{"compound": "trigonal Al2PBi", "space_group": "#156", "method": "PBEsol", "unit-cell parameter a [Å]": 4.161, "unit-cell edge length c [Å]": 20.57, "theoretical density [g/cc]": 4.748, "mean nearest-neighbour distance [Å]": 2.483, "shortest P–X distance (X in the first shell) [Å]": 2.366, "maximum first-shell P–neighbour separation r_max [Å]": 2.488}
{"compound": "cubic LaB6", "space_group": "#221", "system": "P = 4 GPa", "method": "r2SCAN", "unit-cell parameter a [Å]": 4.123, "theoretical density [g/cc]": 4.828, "mean nearest-neighbour distance [Å]": 1.844, "shortest B–X distance (X in the first shell) [Å]": 1.646, "maximum first-shell B–neighbour separation r_max [Å]": 1.751, "volumetric strain [%]": -2.117, "observed": "LaB6 (CaB6 type, Pm-3m): a = 4.157 Å (single crystal, 298 K, Al-flux grown, X-ray diffraction); LaB6 (Pm-3m) at ambient pressure: density = 4.76 g/cm³"}